DFT results

We ran r2SCAN on rhombohedral Ti4ScC2N3 (R-3m) and found that its E_form is -1.64 eV per atom.
We ran r2SCAN on monoclinic AlPd2Ca2 (C2/c) and found that its total solar absorptance of a smooth, flat surface is 34 %, its quasi-static Q_LSPR (−ε1/ε2) at 633 nm is 0.68, its reflectance at 633 nm is 67 %, its T_vis (daylight, 10 nm thick film) is 37 %, its reflectance contrast between polarisations at 633 nm is 21 points and its ratio of the second-largest to the largest principal plasma energy is 0.56.
We ran r2SCAN with independent particles and HSE06's gap, where absorption reaches 1 per μm on ilmenite TiCdO3 (remark: by direct transitions alone, 0.10 eV above the indirect gap) and found that its absorption onset (α = 1 μm⁻¹) is 4.76 eV.
We ran r2SCAN+rVV10 on trigonal V2Tl4O7 (P-3m1) and found that its calculated E_gap is 2.54 eV.